First-principles data

K4LiAg3Se4 in I-42m; PET-MAD-S 1.6 (machine-learned potential); cell volume per atom 25.9 Å^3/atom